Calculated properties

Formula & System & Method & Remark & Log10 of the equilibrium fractional coverage by the intact molecule, ignoring reactions (250 °C) \\
\hline
Si0.5Ge0.5(100)-(2×1), with one H on each dimer atom & tetrakis(dimethylamido)hafnium adsorbed, 1.22 nm² cell, gas at 10 Pa & transition-state theory on HSE06-D3(BJ)//r²SCAN+rVV10 & not checked against measurements; one random arrangement of the alloy & -7.8 \\
pristine W(110) & HfCl4 adsorbed on a full inhibitor layer of 2,2,6,6-tetramethyl-3,5-heptanedione (enol) (bound by Hthd → C11H19O2* + ½ H2; 1.3 per nm²), less one molecule per cell,, 1.48 nm² supercell, gas pressure 10 Pa & transition-state theory on r²SCAN+rVV10 & not checked against measurements; with estimated vibrations & 0.0 \\
bare TiN(100) & tricarbonyl(1,3-cyclohexadiene)ruthenium adsorbed on a full inhibitor layer of butanal (bound by butanal → C4H7O* + ½ H2; 5.6 per nm²), 1.78 nm² cell, gas at 10 Pa & transition-state theory on optB88-vdW//r²SCAN+rVV10 & not checked against measurements; its electronic state is in doubt; with estimated vibrations & -6.9 \\
methylated amorphous SiO2 with 2.8 Si-CH3/nm² and 1.4 OH/nm² (model of SiOCH) & hexamethyldisilazane adsorbed, 1.45 nm² supercell, gas pressure 10 Pa & transition-state theory on r²SCAN+rVV10 & not checked against measurements; one patch of a glass that a learned potential made; the slab may have a lower form & -6.1 \\